gas-phase ion-pair formation e⁻ + V(OiPr) → V⁺ + OiPr⁻ + e⁻
functional: B2GP-PLYP-D3(BJ)//ωB97X-D3(BJ)
remark: not checked against measurements
minimum energy thermochemically required for the reaction at 0 K: 8.73 eV

gas-phase dissociation Ir(dmae)2⁻ → Ir(dmae) + dmae⁻, dmae: 2-dimethylaminoethoxo
functional: ωB97M-V//ωB97X-D3(BJ)
remark: not checked against measurements; more diffuse functions might bind the anion more; the ion is at best metastable
dissociation energy at 0 K: 3.95 eV

gas-phase dissociative electron attachment e⁻ + RhCp(CO)(N2) → RhCp(N2)⁻ + CO
functional: ωB97M-V//ωB97X-D3(BJ)
remark: not checked against measurements
minimum energy thermochemically required for the reaction at 0 K: 0.96 eV

InGaZnO4 [P2/m], Hg on Ga's site, Ga and Zn ordered in rows, charge 0, spin 1/2, about Cs symmetry, nucleus: Ga with 5 O at 1.90 to 2.02 Å, 1.93 Å from the atom with the most spin
functional: r2SCAN on HSE06 geometries
remark: the isotropic part lacks core polarization; in a test radical the isotropic part was over 25% off the all-electron value
A_iso(⁶⁹Ga): -40.3 MHz
⁶⁹Ga anisotropic hyperfine parameter b (A∥ = a + 2b): -0.50 MHz

Ta (elemental tantalum) [Im3̄m, No. 229], free-standing 0.46 nm diameter [100] nanowire, 3 atoms per repeat, 300 K, current along the wire
functional: r2SCAN
remark: not checked against measurements; magnetic here, unlike the bulk, perhaps spuriously; functionals differ widely on its moments; another spin state competes
ballistic conductance: 2.02 G₀
ballistic conductance per unit cross-sectional area: 0.955 ×10¹⁵ S/m²
(G_bal/A)/(G_bal/A)_bulk: 0.543
ratio of electrical conductivity to that of the bulk for a common constant relaxation time: 0.402
ratio of majority-spin to total ballistic conductance: 25 %

a-Al₂O₃ with an OH site density of 7.2 sites/nm², reaction [C4H9O3P]H* + MoO2Cl2 → [C4H9O3P]MoOCl2(OH)* at a full inhibitor layer of butylphosphonic acid (bound by BuPO3H2 + OH* → PC4H10O3* + H2O; 5.4 per nm²), 1.11 nm² cell, gas at 10 Pa
functional: transition-state theory on optB88-vdW//r2SCAN+rVV10
remark: not checked against measurements; an unconfirmed saddle; one patch of a glass that a learned potential made; the product can fall back, so it assumes a further step that takes 1 s; the reference layer relaxed to a lower form; the slab has a lower form; with estimated vibrations
log10 of the site-normalized net reaction rate in s⁻¹ at 250 °C, with competing channels neglected: -13.1
log10 of the site-normalized net reaction rate in s⁻¹ at 400 °C, with competing channels neglected: -13.2
log10 of the site-normalized net reaction rate in s⁻¹ at 550 °C, with competing channels neglected: -13.2

suspended 3-cation-layer-thick membrane cut parallel to the (011) plane of polar orthorhombic HfO₂ (Pmn2_1), indexed on a 3.4 × 5.1 × 3.8 Å cell, bare, faces named by its polarization as cut
functional: PBEsol on r2SCAN+rVV10 geometries
remark: not checked against measurements
parent bulk phase energy with the monoclinic (P21/c) bulk set to zero: 115.1 meV per cation

diffusion of the Si self-interstitial along the (112)[1-10] symmetric tilt grain boundary in C11b WSi2
functional: r2SCAN
remark: not checked against measurements
segregation energy relative to the same defect in bulk WSi₂ (negative = favourable): -4.91 eV

free pair of neutral argon and krypton atoms, lowest electronic state found, classical scattering by the repulsive part of the potential, by centre-of-mass energy
functional: scalar-relativistic PBE0
remark: the same calculation in r2SCAN missed its lab check on noble gases' repulsion below 80 eV
diffusion cross-section Q⁽¹⁾ at E = 100 eV: 4.43 Å²
diffusion cross-section Q⁽¹⁾ at E = 300 eV: 2.49 Å²
diffusion cross-section Q⁽¹⁾ at E = 1000 eV: 1.17 Å²
diffusion cross-section Q⁽¹⁾ at E = 3000 eV: 0.561 Å²

boron-doped Hf₀.₅Zr₀.₅O₂, monoclinic P21/c polymorph, 12.5% cation-site substitution, 3.12% of O sites vacant as compensation, stress-free, one quasi-random Hf14Zr14B4O62 cell
functional: r2SCAN+rVV10
B effective coordination number: 3.0
mean bond length at B sites: 1.383 Å
Hf effective coordination number: 6.5
mean bond length at Hf sites: 2.114 Å
Zr effective coordination number: 6.6
mean bond length at Zr sites: 2.133 Å

HF + Si(GeH₃)(SiH₃)₂(SiH₂OH) → SiH₂F(OH) + SiH(GeH₃)(SiH₃)₂ (in water), undissociated molecules at 1 mol/L in pure water, no explicit solvent
functional: ωB97M-V/C-PCM//B3LYP-D4
remark: checked against only a few measurements
reaction free energy at 25 °C: -139.6 kJ/mol

elementary step Sc(N(CH₃)₂)* ⟶ Sc* + N(CH₃)₂* on Al/Sc-terminated Al₃Sc(111)
functional: r2SCAN+rVV10//rev-vdW-DF2
remark: this method puts whole depositions too far uphill
surface reaction energy ΔE, each adsorbate in its own cell: 1.03 eV